DFT results

Calculations on telluropalladinite (Pd₉Te₄) with r2SCAN yield an average QTAIM charge of Pd of -0.12 e and an average QTAIM charge of Te of 0.28 e. Calculations on RbPtOsO₆ [Imma] with r2SCAN yield an average QTAIM charge of Rb of 0.91 e, an average QTAIM charge of Pt of 1.80 e, an average QTAIM charge of Os of 2.73 e and an average QTAIM charge of O of -0.91 e. Calculations on CaGd₂O₄ [Fd-3m] with r2SCAN yield an average QTAIM charge of Ca of 1.60 e, an average QTAIM charge of Gd of 2.09 e and an average QTAIM charge of O of -1.44 e. Calculations on Ni15O16 [R-3m] with r2SCAN+U yield an average QTAIM charge of Ni of 1.32 e and an average QTAIM charge of O of -1.24 e. With r2SCAN, we obtain for YIr₃Al₂ [P6/mmm] an average QTAIM charge of Y of 1.86 e, an average QTAIM charge of Ir of -2.00 e and an average QTAIM charge of Al of 2.07 e. Calculations on Sr₂ZnGeSi₂ [P6₃/mmc] with r2SCAN yield an average QTAIM charge of Sr of 1.36 e, an average QTAIM charge of Zn of -0.16 e, an average QTAIM charge of Ge of -1.18 e and an average QTAIM charge of Si of -0.69 e. Calculations on WNi₁₂In₃ [P4/mmm] with r2SCAN yield an average QTAIM charge of W of 0.85 e, an average QTAIM charge of Ni of -0.20 e and an average QTAIM charge of In of 0.53 e. Calculations on Fe₂Co₈Ni [C2/m] with r2SCAN yield an average QTAIM charge of Fe of 0.20 e, an average QTAIM charge of Co of -0.03 e and an average QTAIM charge of Ni of -0.18 e. Calculations on CsRbAgCl₃ [P2₁/m] with r2SCAN+rVV10 yield an average QTAIM charge of Cs of 0.86 e, an average QTAIM charge of Rb of 0.85 e, an average QTAIM charge of Ag of 0.52 e and an average QTAIM charge of Cl of -0.75 e. Calculations on SrPtSi2 [Cmcm] with r2SCAN yield an average QTAIM charge of Sr of 1.38 e, an average QTAIM charge of Pt of -1.82 e and an average QTAIM charge of Si of 0.22 e. With r2SCAN, we obtain for NbWFe₄ [P-3m1] an average QTAIM charge of Nb of 0.90 e, an average QTAIM charge of W of 0.14 e and an average QTAIM charge of Fe of -0.26 e. Calculations on La₄BiSe₂S [Imma] with r2SCAN+rVV10 yield an average QTAIM charge of La of 1.55 e, an average QTAIM charge of Bi of -1.61 e, an average QTAIM charge of Se of -1.51 e and an average QTAIM charge of S of -1.56 e.